1. the aqueous oxidation of the Ge-Ge bond of Ge(GeH3)2(OH)-GeH3 (a cluster model of germanium) by peracetic acid with HF, 3 further explicit waters, etchant at 1 mol/L, its parts already together, multistep oxidation: PBE0-D3(BJ)/SMD//B3LYP-D4 (remark: this method missed its lab check; the change with temperature is unreliable; ωB97M-V's barriers for Ge and SiGe are far above those from measured etch rates) log₁₀(k_TST/s⁻¹) per bond (80 °C, [preassociated etchant] = 1 M) -1.8
2. rutile GeO₂, Nb(Ge) defect, in its lowest form at each charge: DD-r2SCAN (remark: the supercell may bias an open shell's anisotropy; not checked against measurements) slope of the defect formation energy versus biaxial strain in the (001) plane (tensile positive) for charge state 0 -106 meV/%, strain derivative of the defect formation energy under uniaxial tension along [100], charge state 0 -28 meV/%
3. non-crystalline In-Ga oxide of metal composition In:Ga = 1:5, O atom (neighbours Ga at 1.86 Å (which has 4 O), Ga at 1.88 Å (4 O), Ga at 1.96 Å (3 O); 2.9 Å from the defect) at an O vacancy (charge 0; the missing O was bonded to 3 Ga; nearest metals Ga at 1.4 Å, Ga at 1.5 Å, Ga at 2.3 Å, Ga at 2.7 Å and Ga at 3.4 Å): LAK with a full core hole on r2SCAN geometries (remark: such values missed their lab check; a learned potential made the glass; includes a lasting rearrangement of the glass) O K-edge XANES onset shift (same atom, with defect minus without) 0.03 eV, shift in the center of gravity of the O K-edge absorption relative to the same atom without the defect -0.16 eV
4. reaction Sc(MeCp)2* → Sc(MeCp)* + (MeCp)* on Sc/Si-terminated ScSi(010) (axes c < a < b): RPBE//rev-vdW-DF2 (remark: this method puts whole depositions too far uphill) reaction energy for separately adsorbed reactants and products 0.61 eV
5. interstitial O near the SiO₂ interfaces with the +c and −c polar faces of 4H-SiC (interface model 3), 2.8 Å into the amorphous SiO2 from interface 1, the Si face, (0001), of 4H-SiC against SiO2, bonded to 2 Si at charge 0, bonded to 2 Si at charge -2: HSE06 (remark: one site in one model; the defect moves or rebonds away from this site; this method missed its lab check; includes rebonding) mass-weighted structural difference between the equilibrium geometries in charge states 0 and -1 7.3 amu^½ Å
6. clean wurtzite ZnO(10-10) slab, ordered monolayer of the phosphonic acid C11H26NO3P (R-PO(OH)2 → RPO3H* + H*, R = 11-aminoundecyl, H* on a surface anion): BEEF-vdW on rev-vdW-DF2 geometries (remark: not checked against measurements; a small difference, which magnifies errors; at one density or more, a proton has passed between the heads, so the equation gives their average form) energy change per molecule added on taking the packing density from 2.98 to 3.98 per nm² (negative if energy is released) -2.0 eV
7. β-Si₃N₄(0001) with surface densities of 6.0 nm⁻² for NH₂ and 6.0 nm⁻² for NH, band of the Si-N stretch of NH2 bonded to Si (3 modes per cell) at the reacting site before the step N-H* + RuCp2 → N-Ru(C5H5)* + CpH, 1.5 nm² cell: PBEsol (remark: not checked against measurements) integrated IR absorption intensity per cell, polarised along the surface normal 54 km/mol
8. InAs(110), clean surface, band of the antisymmetric N-C stretch of CH3 bonded to N (one mode per cell) at the reacting site after the step SiMe3(NMe2) → SiMe3* + NMe2*, 1.6 nm² cell: PBEsol (remark: not checked against measurements; the product may have lower forms; rough, from few k-points) total in-plane IR intensity per cell (both components added) 160 km/mol
9. isolated slab with 4 metal-atom layers built from bulk ferroelectric Pca21 HfO₂ in the (100) orientation, polar axis c, with 2 H2O taken up on each face per 25 Å² cell: HSE06 on r2SCAN+rVV10 geometries (remark: not checked against measurements; sensitive to the arrangement of H) ionization potential change ΔI compared with the bare slab (bulk valence band top to vacuum level, both faces averaged) -1.72 eV
10. additional yttrium atom in the amorphous TiSi matrix, relaxed from the largest voids, mean over sites: PBEsol on r2SCAN geometries (remark: not checked against measurements; a learned potential made the glass) solution energy referenced to bulk Y 0.09 eV
11. hexagonal GaN, Li(Ga)-Liᵢ pair, in its lowest form at each charge: HSEsol (remark: not checked against measurements) ΔV_rel (q = +1, EF = EV) 6.9 Å^3, ΔV_rel (q = +1, EF = EC) 12.7 Å^3, change in formation energy per unit tensile biaxial strain in the (001) plane for charge state +1 with the Fermi level at the valence band maximum -190 meV/%, lowest slope of formation energy vs. tensile strain among defect orientations, uniaxial stress along [100], charge +1, Fermi level at the valence band maximum -70 meV/%, max ∂E_form/∂ε for [100] uniaxial stress, tension positive, maximum taken over orientations, charge state q = +1, εF = VBM -60 meV/%
12. layered hexagonal (held flat) AlN with Ca on 16.7% of the cation sites and Hf on 16.7% of the cation sites, clamped to the wurtzite phase's (0001) plane at -2% biaxial strain, one quasi-random Al32Ca8Hf8N48 cell: r2SCAN+rVV10 (remark: not checked against measurements) relative energy with respect to the wurtzite film 437.2 meV per formula unit
13. adsorbate-free Al(111) surface, ordered monolayer of the thiol C11H25NS (R-SH → RS* + ½ H2, R = 11-aminoundecyl), 4.84 molecules per nm², 1 per cell: rev-vdW-DF2 (remark: not checked against measurements; a thicker slab binds a little more weakly) per-molecule reaction energy ΔEr (from the uncoated surface and gaseous reactant, ΔEr < 0 favorable) -2.11 eV, reaction energy per unit area relative to the uncoated surface and gas-phase molecules (negative = favorable) -10.2 eV/nm²
14. reaction Ru(cymene)* + O* → Ru(cyclo[C(CH(CH2)(CH3))CHCHC(CH3)CHCH])* + OH* on Ru(10-15), cymene: p-cymene: harmonic transition-state theory on RPBE//rev-vdW-DF2 (remark: an adsorbate's ring lies on the surface, and has nearly left its metal) log10 of the forward rate constant in s⁻¹ at 200 °C, per site at unit coverages -2.5, log10 of the forward rate constant in s⁻¹ at 300 °C, per site at unit coverages 0.2, log10 of the forward rate constant in s⁻¹ at 400 °C, per site at unit coverages 2.1
15. polar o-Hf₀.₅Zr₀.₅O₂ co-doped on the cation sublattice with Sc (9.38%) and P (9.38%), stress-free, one quasi-random Hf13Zr13Sc3P3O64 cell, lowest unconstrained path found for polarization reversal in 32 formula units: r2SCAN+rVV10 (remark: not checked against measurements; may be too low) polarization reversal barrier 71.3 meV per formula unit
16. reaction Rh(CH2CHCHCH2)(Cp)* → Rh(Cp)* + CH2CHCHCH2* on Rh(111) precovered with 7.6 CO per nm², 1.57 nm² cell: r2SCAN+rVV10//rev-vdW-DF2 (remark: the same calculation in rev-vdW-DF2 missed its lab check on clean surfaces' barriers; an adsorbate's ring lies on the surface, and has nearly left its metal; a lower path may have been missed; DFT didn't follow the whole path; the slab's lower magnetic state isn't used) activation barrier relative to the adsorbed reactant 1.12 eV
17. monoclinic ZrO2 (P21/c), C on O's site next to Cl on O's site, charge 0, spin 1/2, on the O site with 4 Zr at a mean 2.21 Å and the O site with 3 Zr at a mean 2.09 Å, about C1 symmetry, nucleus: O with 4 Zr at 2.14 to 2.36 Å, 2.76 Å from the atom with the most spin: PBEsol on HSE06 geometries (remark: this charge is never the stable one) ¹⁷O hyperfine coupling (Axx + Ayy + Azz)/3 -4.36 MHz, ¹⁷O anisotropic HFCC A_aniso (A∥ = A_iso + 2A_aniso) -3.10 MHz, ¹⁷O quadrupole coupling constant -0.92 MHz, local spin population from Voronoi analysis 0.019 electrons
18. reaction Al(C₂H₅)₃* → Al(C₂H₅)₂* + C₂H₅* on Al/Ir-terminated IrAl(110) precovered with 6.8 Cl per nm², 1.02 nm² cell: harmonic transition-state theory on rev-vdW-DF2 (remark: this method missed its lab check on clean surfaces' barriers; an adsorbed state may be short-lived; it may split as it lands; the saddle is mainly another motion than the bond's breaking; may be too fast, as any rise to the separated fragments isn't counted) log10(k1/s⁻¹), forward step, T = 200 °C 8.8, log10(k1/s⁻¹), forward step, T = 300 °C 9.4, log10(k1/s⁻¹), forward step, T = 400 °C 9.9
19. amorphous phase of In-Ga-Zn-O with 4:1:1 cation stoichiometry, O atom (bonded to 4 In; 3.85 Å from the defect) at interstitial H (charge +1; as a hydroxyl; nearest metals Zn at 2.5 Å, In at 2.6 Å, In at 2.6 Å, In at 3.3 Å and Zn at 3.4 Å): LAK on r2SCAN geometries (remark: such values missed their lab check; a learned potential made the glass) NQCC C_Q for ¹⁷O -2.85 MHz
20. Mg_3 supported on hydroxylated α-Al₂O₃ (0001) with 15.3 bridging OH/nm², lowest heaped or upright form: r2SCAN+rVV10 (remark: may include a change of the surface itself) shortest Mg-Mg internuclear distance in the cluster 3.01 Å, shortest bond length to surface O 2.09 Å, total Bader charge of the cluster 0.57 e, Hirshfeld-partitioned net spin moment on the supported cluster 0.0 μB, adhesion energy from a single-point free-cluster reference at the supported geometry (positive if bound) 1.81 eV
21. hydroxylated α-cristobalite SiO₂(101) (single silanols, 4.9 OH/nm²), reaction O-Mg(C5H5)* + N2H4 → O-Mg(NHNH2)* + CpH (co-reactant's ligand exchange; following O-H* + MgCp2 → O-Mg(C5H5)* + CpH; the grafted Mg is bonded to one O and one OH of the surface), 1.63 nm² cell: RPBE//r2SCAN+rVV10 (remark: not checked against measurements) reactant Ead (negative for exothermic adsorption) -0.32 eV, net energy change from isolated reactants to isolated products at the most favorable site examined 0.99 eV
22. amorphous phase of In-Ga-Zn-O with 3:1:1 cation stoichiometry, O atom (bonded to 1 In and 2 Zn; 2.95 Å from the defect) at an O vacancy with one H 2.7 Å away (charge -1; as H on metal; the missing O was bonded to 2 In and 1 Ga; the metals nearest to the vacant site are In at 1.5 Å, Ga at 1.7 Å, In at 2.9 Å, Zn at 3.2 Å and In at 3.3 Å): r2SCAN (remark: such values missed their lab check; a learned potential made the glass; metals trap two of the electrons, and in HSE06 such forms are almost never as stable as charge +1; includes a lasting rearrangement of the glass) NQCC C_Q for ¹⁷O 5.52 MHz, EFG asymmetry parameter η 0.41
23. Al(CH₃)₃* → Al(CH₃)₂* + CH₃* on Al-terminated θ-CuAl₂(001) with 6.8 preadsorbed I atoms per nm², 1.46 nm² cell: RPBE//rev-vdW-DF2 (remark: the surface itself rearranges; the layer rearranges into a higher form than its reference, and a lower one may exist; only an estimate, as no saddle converged; the reactant is unbound in this method, so this means little) activation barrier relative to the adsorbed reactant 1.25 eV
24. GaSb (F-43m), recoiling Ga atom, bonded to 4 Sb, 144-atom cell at 0 K, kicked along [0.27 -0.77 1], 48° from pointing at a bonded neighbour, on a line that passes 1.1 Å from the Ga atom 4.2 Å ahead, one trajectory after a recoil of 7.57 eV: r2SCAN molecular dynamics residual Ga vacancy count 1, residual Sb vacancy count 0.00, number of displaced atoms remaining (interstitial, off-site or antisite) 1, N_repl (same-species replacements) 0.00, distance between the initial and final positions of the primary knock-on atom (PKA) 5.2 Å
25. sublimation 1/2 Ga2(C5H9O2)2(C4H9)4(s) → GaC13H27O2(g) (C5H9O2 has SMILES [O-]CC1CCCO1, C4H9 has SMILES [CH2-]C(C)C), molecular crystal, space group P-1, 1 formula unit per primitive cell, hypothetical packing copied from the Al analogue: rev-vdW-DF2 (remark: this method missed its lab check on differences between like compounds) change in zero-point vibrational energy (ZPVE) upon sublimation -3.3 kJ/mol
26. a Ge dangling bond (backed by two Ge and one Si) near the interface of SiO2 on relaxed Si0.25Ge0.75(001), 0.5 Å into the Si0.25Ge0.75 from interface 2, total charge 0, reaction: Ge• + HF → Ge-F + H: HISS (remark: one path at one site in one model; the released atom ends up bonded, not free; not checked against measurements) Ea,fwd 1.41 eV, reverse activation energy 1.59 eV, energy difference between final and initial states, E_f − Ei -0.18 eV
27. amorphous In-Zn oxide (In:Zn = 1:1), O atom (bonded to 3 In; 2.94 Å from the defect) at an O vacancy holding one H (charge +1; as H on metal; the missing O was bonded to 2 In and 2 Zn; nearest metals Zn at 1.9 Å, In at 2.1 Å, In at 2.2 Å, Zn at 2.3 Å and Zn at 3.0 Å): HSE06 on r2SCAN geometries (remark: such values missed their lab check; a learned potential made the glass) NQCC C_Q for ¹⁷O 2.52 MHz
28. Mo(CH₂CHCH₂)₄(a) → Mo(CH₂CHCH₂)₃(a) + CH₂CHCH₂(a) on oxygen-precovered molybdenum (110) at 11.4 O nm⁻², 1.75 nm² cell: RPBE//rev-vdW-DF2 (remark: the layer has a lower arrangement that the search missed; it binds differently on the clean surface) transition-state energy relative to that on the clean surface, both referenced to the gas phase 3.42 eV
29. wurtzite-phase AlN (0001) layer between two grounded Ru (0001) contacts, 8 cation planes thick, hcp Ru strained to fit the film, abrupt single-domain model, with 1/3 H added for each outermost cation at its top interface, polarized away from the top interface: r2SCAN+rVV10 (remark: not checked against measurements; includes any change in the interface's reconstruction) energy of H addition to the stoichiometric interface, relative to H₂ at 0 K, uncorrected 0.33 eV per H added
30. Ga₇AlAs₈ (F-43m), Mo(Ga) defect, an ordered alloy, on the 4a site with 4 As neighbours at a mean 2.46 Å: r2SCAN (remark: this charge state isn't settled) nearest-neighbor Mo-As distance (charge state 0) 2.49 Å, Mo off-site displacement, q = 0 0.05 Å
31. short-circuited metal-insulator-metal stack (metal: Mo(110), insulator: wurtzite Al₀.₆₇Sc₀.₃₃N(0001)), 8 cation planes thick, ordered alloy with zigzag chains of the rarer cation, bcc Mo strained to fit the film, abrupt single-domain model, with 1/3 N removed for each outermost cation at its top interface, polarized away from the top interface: PBEsol on r2SCAN+rVV10 geometries (remark: not checked against measurements; includes any change in the interface's reconstruction) energy change from the stoichiometric interface (relative to N2 at 0 K, uncorrected) 2.02 eV per N removed
32. Co (Fm-3m), unsupported Ø 0.47 nm nanowire with [111] axial orientation, made, 10 atoms per repeat: RPBE on rescaled PBEsol geometries (remark: this method missed its lab check on elements' work functions; partly reconstructed from the ideal cut) work function 4.00 eV